Within rigid-ion Morse (force field), ilmenite-type zinc tin trioxide (R-3) is found to have a total-energy difference E − E_R32 of 23.16 meV/atom.